Sr4SbAsO in P4/nmm, temperature: 300 by Boltzmann equation in PET-MAD, on a structure that the potential relaxed and DFT didn't → mean width of the phonons, as a share of their frequency, at 300 K by the Boltzmann equation in a learned potential 15.55 %
GeIn₂MgN₄ in Pmn2₁ by G₀W₀@r²SCAN, before the exciton → calculated band gap by G0W0, before the exciton 2.36 eV
ErPdIn in P-62m, (30-32) surface by r²SCAN → work function 3.8 eV
YZn5 in P6/mmm by r²SCAN → phonon-limited resistivity at 300 K along the best direction 12.07 μΩ cm
Cr₂O₆U in P-31m by r²SCAN → magnetic moment 0.0 μB/atom
GeMgNa₂Te₄ in I-42m by r²SCAN+rVV10 → volume 29 Å³/atom
Mg₄O₅Zn (31-2) surface in C2/m by r²SCAN → ionization potential 5.2 eV
Pr₃Sn₅ in Cmcm by r²SCAN → density 7.42 g/cm³, energy above competing phases 24 meV/atom, states at Fermi level 0.64 per eV per atom
Nb₂O₁₃Se₄ in Pc by r²SCAN → volume 15 Å³/atom
pretulite (O₄PSc), (100) face by r²SCAN → surface energy 0.8 J/m2
Ba₂Rh₂Sn in Immm by r²SCAN → formation energy -0.4 eV/atom
Bi₂MgO₆Sn in P2₁/c by HSE → calculated least direct gap 4.17 eV, calculated band gap with spin-orbit coupling 3.50 eV
CaN₆ in Fddd, gap: HSE06 by the Bethe-Salpeter equation (on r²SCAN's bands) → binding energy of the lowest singlet exciton by the Bethe-Salpeter equation 2.107 eV, height of the first bright exciton above the lowest singlet 1777 meV, separation of the lowest singlet from the first that isn't dark 481 meV, height of the lowest singlet exciton above the lowest triplet 1054.4 meV
Ba₄GaO (001) surface in Cmcm by r²SCAN → work function 2.1 eV
tetragonal Mg₂O₄Ti by r²SCAN, quasi-harmonic to first order → mean linear thermal expansion at 300 K by r2SCAN 7.7 10⁻⁶/K, mean linear thermal expansion from 300 to 1000 K by r2SCAN 9.6 10⁻⁶/K, mean Grüneisen parameter at 300 K by r2SCAN 1.27, thermal pressure coefficient at 300 K by r2SCAN 3.57 MPa/K [experimental value: Mg2O4Ti (Fd-3m): linear thermal expansion coefficient = 10.97 10⁻⁶/K (298 to 1273 K)]
Ba₃Bi₅ (021) surface in Fdd2 by r²SCAN+rVV10 → surface energy 0.5 J/m2